Computed values

Crystal & Space group & System & Theory & Result \\
\hline
SnGeSe4 & P2/m & +3% biaxial strain in the (100) plane & DFT (LDA) & D(E) averaged from about 0.2 eV below to about 0.2 eV above EF 0.278 states/eV per atom; mean biaxial stress (tension positive) 2.010 GPa \\
Sc2PtPd & Fm-3m & - & DFT (LDA) & D(E) averaged from about 0.2 eV below to about 0.2 eV above EF 0.678 states/eV per atom; Fermi-surface average of vF 5.643 10⁵ m/s \\